HSEsol gives CaNi4Sn2 intermetallic (I4/mcm) a density of states within about 0.4 eV of the Fermi energy of 0.403 states/eV per atom. HSEsol gives the (010) surface plane of lead tin sulfide (Pb2SnS3) (Pmmn) (film thickness 12.4 Å) a valence band maximum below the vacuum level of 4.26 eV. mBEEF gives Ca1 Fe1 P1 Ru1 Si1 (Imm2) (remark: doubtful: it includes the strain energy of another functional's geometry) a mixing enthalpy with respect to I4mm CaFe2SiP and I4mm CaRu2SiP of 28.80 meV per atom. HSE06 gives the neutral zirconium vacancy in scandium hafnium zirconium nitride (ScHf2ZrN4) (P2/m) (32-atom cell, μi = μi(pure element)) (remark: doubtful: it includes the strain energy of another functional's geometry) a defect formation enthalpy ΔHf of 2.72 eV. PET-OMat-S (machine-learned potential) predicts that a tin-on-niobium substitution in niobium sulfide (NbS) (P-3m1) (substitution level 1/18) has an energy of substitution of 2.78 eV. HSE12s gives the (110) surface plane of MgSc4Al5 intermetallic (P4/mmm) (film thickness 4.5 Å) a density of states within about 0.2 eV of the Fermi energy of 0.616 states/eV per atom. HISS gives the (101) surface plane of La4YSn3 intermetallic (I4/mcm) (film thickness 5.6 Å) a calculated electronic band gap of 0.00 eV. HSE06 predicts that the neutral palladium vacancy (site 1 of 5) in ZrPd14Au intermetallic (P4/mmm) (32-atom cell, μi = μi(pure element)) (remark: doubtful: it includes the strain energy of another functional's geometry) has a defect formation enthalpy ΔHf of 1.77 eV. r²SCAN predicts that FePd5Cu6 intermetallic (Immm) has a magnetic moment of 0.34 μ_B/atom. PET-OMAD-S (machine-learned potential) predicts that the neutral silver vacancy (next to 2 Ag, 5 Ca and 2 Sr) in SrCa3Ag4 intermetallic (Pmm2) (32-atom cell, μi = μi(pure element)) has a defect formation enthalpy ΔHf of 0.74 eV. HISS predicts that the (10-11) surface plane of aluminum boride (AlB2) (P6/mmm) (film thickness 18.3 Å) has a calculated electronic band gap of 0.00 eV. PBEsol predicts that a molybdenum-on-aluminum substitution in silver aluminum telluride (AgAlTe2) (I-42d) (substitution level 1/8) has a cell spin magnetic moment of 1 μB and a highest spin magnetic moment among all atomic sites of 0.694 μB. r²SCAN predicts that HfCo5 intermetallic (F-43m) has a cell parameter a of 6.690 Å. HSE06 predicts that Nb substituting for W in V3W (P4/mmm) (1 in 8) has an energy of substitution of 0.51 eV. optB86b-vdW predicts that a neutral Bi vacancy in Ti6PdBi (Pm-3) (32-atom cell) has a density of states within about 0.4 eV of the Fermi energy of 1.323 states/eV per atom. mBEEF gives Sc substituting for Ca in CaPdF4 (I4/mcm) (1 in 4) a calculated largest gap near EF of 1.369 eV and a calculated occupied-unoccupied gap of 0.000 eV. PBEsol gives Ag4In19Pb intermetallic (Cm) a density of states within about 0.4 eV of the Fermi energy of 0.419 states/eV per atom. r2SCAN+D4 predicts that the neutral zinc vacancy in Ag9Zn2Ga intermetallic (P4/mmm) (24 atoms per supercell) has a density of states within about 0.4 eV of the Fermi energy of 0.282 states/eV per atom. PBEsol gives a rhodium-on-magnesium substitution in C1 Mg1 N2 (R-3m) (substitution level 1/16) a cell spin magnetic moment of 1 μB and a highest spin magnetic moment among all atomic sites of 0.533 μB. PBEsol predicts that rubidium potassium zinc phosphide (Rb3KZnP2) (R3m) has a density of 2.771 g/cc, a nearest-neighbor distance averaged over all atoms of 2.864 Å, a cell parameter a of 5.790 Å, a c of 26.18 Å, a mean interatomic distance between potassium and its 9 nearest neighbouring atoms of 3.713 Å and a mean interatomic distance between rubidium and its 9 nearest neighbouring atoms of 3.668 Å. BLYP+D3(BJ) predicts that Br6 Cs1 Li1 Te1 (P312) (remark: doubtful) has a hole effective mass mh* harmonically averaged over directions of 3.993 m0. TM gives a neutral Te-on-Hg antisite (next to 2 Se and 2 Te) in Hg2Zn4SeTe5 (Cm) (36-atom cell, from the pure elements) (remark: doubtful: it includes the strain energy of another functional's geometry) a defect formation enthalpy ΔHf of 1.33 eV. SevenNet-0 (machine-learned potential) gives MgLaPd2 intermetallic (R-3m) an elastic constant C44 of 24.59 GPa, a ν (Hill average) of 0.359, a longitudinal sound speed in the polycrystalline material of 3.892 km s⁻¹, a polycrystalline shear wave velocity of 1.825 km s⁻¹ and a Debye temperature derived from elastic moduli of 218.1 K. PBEsol predicts that the (110) surface of Cr5Al (P4/mmm) (6.1 Å film) (remark: doubtful) has a magnetic moment of 0.44 μ_B/atom.